tetragonal Ag2BSe4Tl (No. 82)
functional: AM05
volume: 24 Å³/atom

PSF3 (Pmn21), at 0.5 GPa
functional: LDA
volume: 16 Å³/atom